First-principles data

## orthorhombic GdB2C (Pbam, #55), temperature: 300
Boltzmann equation in PET-OMat, on a structure that the potential relaxed and DFT didn't results
mean ratio of phonon linewidth to phonon frequency at room temperature from the Boltzmann equation with MLIP force constants: 0.44 %
κ_C/(κ_P + κ_C) at room temperature (phonon BTE, ML potential): 0.75 %
fractional four-phonon scattering rate Γ_4/Γ_tot of heat-carrying phonons at room temperature from the Boltzmann transport equation (BTE) using an ML interatomic potential: 4.5 %
phonon mean free path at 50% cumulative lattice thermal conductivity at room temperature (BTE, machine-learning potential): 200.4 nm

## orthorhombic NaNi3O6 (Cmcm, #63), temperature: 300
Boltzmann equation in PET-OMat, on a structure that the potential relaxed and DFT didn't results
mean ratio of phonon linewidth to phonon frequency at room temperature from the Boltzmann equation with MLIP force constants: 3.37 %
κ_C/(κ_P + κ_C) at room temperature (phonon BTE, ML potential): 6.00 %
fractional four-phonon scattering rate Γ_4/Γ_tot of heat-carrying phonons at room temperature from the Boltzmann transport equation (BTE) using an ML interatomic potential: 10.8 %
phonon mean free path at 50% cumulative lattice thermal conductivity at room temperature (BTE, machine-learning potential): 8.9 nm

## Ca4MgPdSi2 (I4/mcm), temperature: 300
Boltzmann equation in PET-MAD, on a structure that the potential relaxed and DFT didn't results
mean ratio of phonon linewidth to phonon frequency at room temperature from the Boltzmann equation with MLIP force constants: 1.61 %
κ_C/(κ_P + κ_C) at room temperature (phonon BTE, ML potential): 10.59 %
fractional four-phonon scattering rate Γ_4/Γ_tot of heat-carrying phonons at room temperature from the Boltzmann transport equation (BTE) using an ML interatomic potential: 8.5 %
phonon mean free path at 50% cumulative lattice thermal conductivity at room temperature (BTE, machine-learning potential): 7.7 nm